Computed values

| Compound | Symmetry | System | Method | Cell volume per atom [Å³ per atom] |
|---|---|---|---|---|
| ordered HgS0.25Se0.75 | No. 215 | - | Stillinger-Weber (force field) | 27.4 |
| ordered CdSe0.5Te0.5 | No. 122 | at a pressure of 1.5 GPa | r2SCAN+SOC | 30.9 |